- SnZnO₂ [P4mm]: PBE0@PBE calculated smallest direct gap 3.142 eV
- Mg2Zn2S3Se [P3m1], +2.4% biaxial strain in the (10-10) plane, other dimensions held: r²SCAN calculated smallest direct gap 2.351 eV